[r2SCAN+rVV10] tetragonal Au4InBi2Sb [I4/mmm]: density of states at the Fermi energy = 0.46 per eV per atom
[r2SCAN meta-GGA] monoclinic Al2Te2IBr [Cm]: bandgap (r2SCAN, SOC not included) = 2.22 eV